First-principles data

[r2SCAN+D4] WMoSe4 (P-6m2): volumetric mass density = 7.27 g cm⁻³, E_hull (compound itself excluded from the hull) = 23 meV per atom
[hybrid DFT (HSE06)] trigonal ZnMg2O3 (P-3m1): calculated minimum direct energy gap = 5.08 eV, volumetric mass density = 4.75 g cm⁻³, E_hull (compound itself excluded from the hull) = 43 meV per atom